Simulation summary

Within r2SCAN+rVV10, the removal of one surface atom as SiBr2(g) on Br adsorbed on clean Si(111)-2×2 (adatom and rest-atom structure), 1.3 atoms/nm² (1.53 nm² surface cell) (remark: not checked against measurements; an upper bound) is found to have an E_removal (easiest site found, any ligands from the surface) of 4.37 eV.
the surface dissociation step CH₃CH₂CCHCCHCH* + * → CH₃CHCCHCCHCH* + H* on Co/Si-terminated CoSi₂(110) was studied in r2SCAN+rVV10//rev-vdW-DF2 (remark: the same calculation in rev-vdW-DF2 missed its lab check), where its E_a from the adsorbed reactant equals 0.40 eV.